crystal; space group; case; method; result; expt.
InGaAsSb; P4mm; (110) surface, 10.8 Å film; DFT (LDA); surface energy γ 0.32 J m-2; -
AgCu2GaS4; Pmn21; (010) surface, 12.7 Å film; r²SCAN+SOC; N(E) within ~0.2 eV of EF 0.736 states/eV per atom; -
tetragonal Ga4SiGeSe2; I-4; -; M06-SX; direction-averaged hole mass mh (harmonic mean) 0.189 m_0; -
trigonal Ta2W2SSe7; P3m1; V_Ta[0] (site 1 of 2), 48 atoms per supercell; DFT (LDA); N(E) within ~0.4 eV of EF 0.318 states/eV per atom; -
MgSbSe2I; C2/m; (010) surface, 4.0 Å film; hybrid DFT (HSE06); conduction band minimum below the vacuum level 3.64 eV; -
orthorhombic calcium orthostannate (Ca2SnO4); Pbam; Pd_Sn, 1 of 4 replaced; hybrid DFT (HSE06); "calculated largest energy gap near the Fermi level 3.244 eV; calculated energy gap between occupied and unoccupied states 3.244 eV"; undoped Ca2SnO4 (Pbam): band gap = 5.05 eV
monoclinic TaW2SnS8; Cm; -; HSE06+D3(BJ); calculated electronic band gap 0.00 eV; -
monoclinic IrBiSe; P2_1/c; -; DFT (r2SCAN); calculated electronic band gap 0.00 eV; -
rhombohedral BaCu2Si; R-3m; Li_Cu, 1 of 16 replaced; DFT-PBEsol; N(E) within ~0.4 eV of EF 0.456 states/eV per atom; -
tetragonal Cs2PdH2; I4/mmm; V_Cs[0], 25-atom cell, μi = μi(pure element); DFT-PBEsol; ΔEf 1.68 eV; -
HfTi2O; Cmmm; -; hybrid DFT (HSE06); "N(E) within ~0.2 eV of EF 0.373 states/eV per atom; mean Fermi velocity ⟨vF⟩ 4.394 10⁵ m/s"; -
orthorhombic MgZn2S3; Imm2; -; DFT (r2SCAN); formation energy from the elements -1.20 eV/atom; -